reaction Al(C2H5)3Cl* + ZrCpCl2* → Zr(C2H5)CpCl2* + Al(C2H5)2Cl* on Al-terminated D023-ZrAl3(110); r2SCAN+rVV10//rev-vdW-DF2 (remark: this method puts whole depositions too far uphill; a bond is so stretched that an adsorbate may be little more than its pieces); energy change of the surface reaction, each species adsorbed on its own: -0.19 eV